DFT results

- hexagonal La2O3 (P-3m1), lanthanum monovacancy neighboring nitrogen substituting for oxygen, charge -3, spin 1/2, on the O site with 6 La at a mean 2.73 Å, about C1 symmetry, nucleus: La with 6 O at 2.38 to 2.75 Å and 1 N at 2.74 Å, 2.74 Å from the atom with the most spin, mean of 2 alike: PBEsol on HSE06 geometries (remark: the isotropic part lacks core polarization) isotropic HFCC for lanthanum-139 -12.6 MHz, b(¹³⁹La) (A∥ = a_iso + 2b) 1.74 MHz